BaSr<sub>2</sub>F<sub>7</sub> (space group C2/m) by r2SCAN -> θ<sub>CW</sub> -0.69 K
Li<sub>4</sub>CoPdO<sub>6</sub> (space group C2) by r2SCAN+U -> θ<sub>CW</sub> -3.0 K